Compound & Symmetry & System & Functional & Hole mass (harmonic mean over directions) [m_e] & Energy relative to the unstrained cell [meV/atom] & Uniaxial stress, positive in tension [GPa] \\
\hline
ordered Zr0.5Ti0.5O2 & Pmma & +0.75% strain applied along the [010] axis & PBEsol & 1.722 & 0.442 & 1.735 \\